a 3-atom Ag cluster on bare ZrN(100), lowest form found, unreacted with the surface
functional: PBEsol
remark: the same calculation in r2SCAN+rVV10 missed its lab check; the program warned about an electronic state
E_(N−1) + E1 − EN (adsorbed clusters and isolated adatom): 0.44 eV

the gas-phase reaction MnCp(CO)2(NCMe) → MnCp(CO)(NCMe) + CO, NCMe: acetonitrile
functional: a collision-limit estimate on r²SCAN-D4//PBE0-D3(BJ)
remark: not checked against measurements
log10 k∞ (s⁻¹), upper bound, 200 °C: -2.6
log10 k∞ (s⁻¹), upper bound, 300 °C: 1.3
log10 k∞ (s⁻¹), upper bound, 400 °C: 4.0